Computed values

Within r2SCANh, Au₂GaO₆Sc in P2/m (remark: doubtful: it includes the strain energy of another functional's geometry) is found to have an energy of mixing from ScAuO3 and GaAuO3 in the Cmmm structure of 15.34 meV/atom.